Simulation summary

optB88-vdW//rev-vdW-DF2 gives the surface dissociation step H2(ad) → 2 H(ad) on iridium(111) with a pre-existing chlorine coverage of 7.8 atoms per nm² (slab cell with a surface area of 1.03 nm²) (remark: the same calculation in rev-vdW-DF2 missed its lab check on clean surfaces' barriers; the search may have missed a lower arrangement of the layer; no saddle was found on the path; it binds differently on the clean surface; the clean surface's value is doubtful) a shift in the gas-referenced energy maximum of the proposed path relative to the clean surface of 0.02 eV. r2SCAN+rVV10//rev-vdW-DF2 predicts that the reaction Cu(hfac)(vtms)* → Cu(vtms)* + hfac* on Al-terminated θ-CuAl2(001) precovered with 5.5 C2H5 per nm² (1.83 nm² cell, hfac: hexafluoroacetylacetonate, vtms: vinyltrimethylsilane, SiC5H12) (remark: the same calculation in rev-vdW-DF2 missed its lab check on clean surfaces' barriers; the surface itself rearranges; the layer rearranges into a higher form than its reference, and a lower one may exist; no saddle was found on the path; it binds differently on the clean surface) has a shift in the gas-referenced energy maximum of the proposed path relative to the clean surface of 3.06 eV. rev-vdW-DF2 gives the reaction Rh(CH2CHCHCH2)(Cp)* → Rh(Cp)* + CH2CHCHCH2* on Rh(111) precovered with 12.7 H per nm² (1.57 nm² cell) (remark: this method missed its lab check on clean surfaces' barriers; no saddle was found on the path; the clean surface's value is doubtful) a shift in the gas-referenced energy maximum of the proposed path relative to the clean surface of 1.89 eV. rev-vdW-DF2 gives Ru(PF3)5(ads) → Ru(PF3)4(ads) + PF3(ads) on H-covered Ru(0001), initial H coverage 7.5 atoms nm⁻² (slab cell with a surface area of 1.59 nm²) (remark: this method missed its lab check on clean surfaces' barriers; the barrier may be too high, as the path starts above the reactants' lowest state; no saddle was found on the path; the clean surface's value is doubtful) a shift in the gas-referenced energy maximum of the proposed path relative to the clean surface of 0.64 eV.